1. BaYAgTe3 (Cmcm): strained cells' levels (r²SCAN, without spin-orbit coupling) electron DP constant 1.5 eV
2. B4 Mn3 W1 (Pmm2, No. 25), double counting: fixed, bands: r2scan, kelvin: 600: r²SCAN+DMFT at 600 K with a fixed double counting, paramagnetic, with an assumed rate for phonons DMFT resistivity at 600 K 105 uOhm cm, thermopower S (DMFT, PM phase, 600 K) 7 μV/K